Computed values

crystal	symmetry	method	result	experimental value
TiRh₂Zn	P4/mmm, no. 123	r²SCAN	colour CIELAB (L*) 76; colour CIELAB (a*) 3; colour CIELAB (b*) 1; colour CIELAB (C*) 3	-
Mn₂AsP	Pmma, no. 51	r²SCAN	states at the Fermi level 0.42 per eV per atom	-
Sr₂Pd₃Ga₄Si	P-4m2, no. 115	r²SCAN	unscreened plasma energy of free electrons 4.53 eV; least unscreened plasma energy over polarisations 2.22 eV; lowest plasmon 12.64 eV; plasmonic quality −ε1/ε2 at 633 nm 0.54; sunlight absorbed by an opaque piece 33 %; daylight through a 10 nm film 29 %	-
In₂Se₃	C2/m, no. 12	r²SCAN+rVV10	bulk over shear modulus 1.63; longitudinal sound speed 3.62 km/s; transverse sound speed 2.11 km/s; mean sound speed 2.34 km/s; Debye temperature 235 K; minimum lattice thermal conductivity 0.50 W/(m K)	-
NaBaUN3	C2/c	HSE06	computed band gap 2.04 eV	-
Pb₅(PO₄)₃Br	P6₃/m, no. 176	r²SCAN	electrons per atom (filled shells, O 2p) 5.0; band centre from the valence band top (filled shells, O 2p) -2.92 eV; electrons per atom (filled shells, Br 4p) 5.4; band centre from the valence band top (filled shells, Br 4p) -1.33 eV	-
Cs₆Au₃Br₂Cl	C2/m, no. 12	r²SCAN+rVV10	mean Bader charge (Cs) 0.81 e; mean Bader charge (Au) -0.78 e; mean Bader charge (Br) -0.83 e; mean Bader charge (Cl) -0.85 e	-
BaAuGe	P63/mmc	r²SCAN	interband ε2 (0.5 eV) 5.8; interband ε2 (0.75 eV) 7.4; interband ε2 (1 eV) 8.8; interband ε2 (1.25 eV) 17; interband ε2 (1.5 eV) 22; interband ε2 (2 eV) 12	-
moskvinite-(Y) (KNa₂YSi₆O₁₅)	-	HSE06	computed band gap 6.71 eV	-
TiMo₂Cr	F-43m, no. 216	r²SCAN	states at the Fermi level 0.80 per eV per atom	-
TiS2	I4/m	r²SCAN	energy of formation -1.44 eV per atom	TiS2 (hexagonal, P-3m1): formation enthalpy = -407.1 kJ/mol (298 K)
C₈H₆N₄O₈	P2₁/c, no. 14	r²SCAN+rVV10	energy above hull 668 meV/atom; cohesive energy 4.67 eV/atom; density 1.74 g/cm³	-